{"compound": "a-InGaZnO₄ at a low density of 4.75 g/cm³", "system": "Zn atom (bonded to 3 O at 1.85 to 1.89 Å), defect-free, melt-quenched sample 1", "method": "LAK on r²SCAN geometries", "remark": "such values missed their lab check; a learned potential made the glass", "⁶⁷Zn quadrupolar coupling constant C_Q [MHz]": 59.9}